DFT results

* CsHSe in R3m: PBEsol elastic constant C13 7.69 GPa, elastic constant C33 9.17 GPa, elastic constant C44 7.15 GPa, Poisson's ratio (Hill average) 0.358, longitudinal speed of sound in a polycrystal 1.992 km/s, transverse speed of sound in a polycrystal 0.938 km/s
* CaZn4O5 in I4/mmm, no. 139: PBEsol elastic constant C13 124.5 GPa, elastic constant C33 276.0 GPa, elastic constant C44 79.85 GPa, Poisson's ratio (Hill average) 0.301, longitudinal speed of sound in a polycrystal 6.451 km/s, transverse speed of sound in a polycrystal 3.443 km/s
* BeAg2GeSe4 in I-4, no. 82: PBEsol elastic constant C13 53.50 GPa, elastic constant C33 72.77 GPa, elastic constant C44 22.38 GPa, Poisson's ratio (Hill average) 0.358, longitudinal speed of sound in a polycrystal 3.972 km/s, transverse speed of sound in a polycrystal 1.867 km/s
* NaAg4Cl5 in I4/mmm, no. 139: PBEsol elastic constant C13 38.42 GPa, elastic constant C33 74.20 GPa, elastic constant C44 6.22 GPa, Poisson's ratio (Hill average) 0.409, longitudinal speed of sound in a polycrystal 3.468 km/s, transverse speed of sound in a polycrystal 1.362 km/s